Computed values

Compound	Method	Energy from the start [eV]
Si: the Si(001) surface with 1 B, 1 Ge and 1 Si added, structure 66dfc8	PBEsol	-0.58